{"formula": "surface reaction CH2NH_ads → CH2N_ads + H_ads on NiSi(111), Ni/Si termination", "xc": "r2SCAN+rVV10//rev-vdW-DF2", "remark": "not checked against measurements", "reaction energy E_rxn, non-interacting separate adsorbates [eV]": -0.09}
{"formula": "polar orthorhombic (Pca21) HfO2", "case": "(111) film at -2% biaxial strain, uniform polarization reversal with oxygen crossing the cation planes, through Pbcm", "xc": "GGA-PBEsol", "remark": "not checked against measurements", "switching barrier E_b [meV per formula unit]": 155.3, "c-axis spontaneous polarization, half the polarization change on switching [μC cm⁻²]": 66.0}
{"formula": "HBr adsorbate on a bare α-Al2O3(0001) slab", "case": "coverage 0.73 per nm², reacted: split into Br (on Al) and H (on O), 1 Br-H bond opened", "xc": "rev-vdW-DF2//r2SCAN+rVV10", "remark": "not checked against measurements", "adsorption energy of the reacted state relative to the gas-phase molecule (negative if exothermic) [eV]": -2.07}
{"formula": "amorphous In-Ga-Zn oxide (In:Ga:Zn = 1:3:6)", "case": "O atom (bonded to 1 Ga and 3 Zn; to 1 In, 1 Ga and 2 Zn without the defect; 3.33 Å from the defect) at interstitial H (charge +1; as a hydroxyl; nearest metals Ga at 2.3 Å, Zn at 2.5 Å, In at 2.6 Å, In at 2.9 Å and Ga at 2.9 Å)", "xc": "LAK on r2SCAN geometries", "remark": "such values missed their lab check; a learned potential made the glass", "nuclear quadrupole coupling constant C_Q of ¹⁷O [MHz]": -2.63}
{"formula": "an isolated pair of neutral V and Se atoms", "case": "lowest electronic state found, relative to the separate atoms", "xc": "scalar-relativistic PBE0", "remark": "not checked against measurements", "E_int at R = 0.25 Å [eV]": 8351.8, "E_int at R = 0.3 Å [eV]": 5442.9, "E_int at R = 0.35 Å [eV]": 3761.6, "E_int at R = 0.4 Å [eV]": 2609.4, "E_int at R = 0.45 Å [eV]": 1815.5, "E_int at R = 0.5 Å [eV]": 1300.5}
{"formula": "•N=Si2 center near the interface of Si3N4 on Si(001)", "case": "1.6 Å into the amorphous Si3N4 from interface 2, total charge 0, reaction: N-H → bare N + H in a nearby bond", "xc": "HSE", "remark": "one path at one site in one model; the atom ends bonded to another, not bare; not checked against measurements", "backward barrier [eV]": 1.02, "reaction energy [eV]": 2.14}
{"formula": "aqueous process that converts HF + Zn(OH)(OSn(OH)3)(H2O)2 to Sn(OH)4 + ZnF(OH)(H2O)2", "case": "undissociated molecules at 1 mol/L in pure water, no explicit solvent", "xc": "PBE0-D3(BJ)/SMD//B3LYP-D4", "remark": "checked against only a few measurements; the continuum hydrates HF too weakly", "change in Gibbs energy on reaction at 25 °C [kJ mol⁻¹]": -50.2}
{"formula": "Pb-substituted polar orthorhombic HfO2 with Pb on 9.38% of cation sites and 4.69% of the O sites vacant to compensate it", "case": "stress-free, one quasi-random Hf29Pb3O61 cell, single domain, axis 1 the long one and 3 along the polarization as counted from fluorite", "xc": "LDA", "remark": "not checked against measurements", "piezoelectric coefficient d33 [pm/V]": -2.7, "piezoelectric coefficient d31 [pm/V]": -2.1, "piezoelectric coefficient d32 [pm/V]": -4.7, "piezoelectric coefficient d15 [pm/V]": -2.5, "piezoelectric coefficient d24 [pm/V]": 7.4, "clamped-film piezoelectric coefficient d33,f along c [pm/V]": -4.76}